Calculated properties

Formula, Case, Method, Remark, Stable charge state at the VBM of 4H-SiC [e], Equilibrium defect charge with EF aligned to the bottom of the conduction band of 4H-SiC [e]
interstitial H near the interface of nitrided SiO2 on 4H-SiC(11-20), "6.8 Å into the 4H-SiC from interface 2, bonded to 1 C at charge +1, bonded to 4 Si at charge -1", TASK, one site in one model; shallow levels aren't counted, 1, -1
interstitial H near the interface of Al2O3 on 4H-SiC(0001), "4.8 Å into the 4H-SiC from interface 2, the C face, (000-1), of 4H-SiC against Al2O3, bonded to 1 C + 1 Si at charge +1, bonded to 3 Si at charge -1", TASK, one site in one model; shallow levels aren't counted, 1, -1